At the r2SCAN+rVV10 level, the reaction O-Sb(OEt)2* + Te(SiMe3)2 → O-Sb(OEt)(Te(SiMe3))* + SiMe3(OEt) (ligand swap with a co-reactant; following O-H* + Sb(OEt)3 → O-Sb(OEt)2* + EtOH; the grafted Sb is bonded to one O of the surface) on α-cristobalite SiO2(101) with 4.9 Q3 silanols (single Si-OH) per nm² (surface cell area 1.63 nm²) (remark: not checked against measurements) shows a precursor-state adsorption energy before reaction (negative = bound) of -0.78 eV, an energy of the separated products relative to the separated reactants of -0.89 eV and a reaction energy ΔE, separated reactants → adsorbed products (before desorption) of -0.75 eV.

At the r2SCAN+rVV10 level, the reaction Si-H* + AlH3(NMe3) → Si-AlH2(NMe3)* + H2 (ligand exchange on a hydrogen-ended surface) on Si(100)-2×1 slab with the dangling bond of every dimer atom saturated by one H (1.18 nm² surface cell) (remark: not checked against measurements) shows an energy of adsorption of the unreacted species (exothermic taken as negative) of -0.42 eV, a reaction energy with reactants and products at infinite separation of -0.58 eV and a ΔE (separated reactants → adsorbed products, before desorption) of -0.49 eV.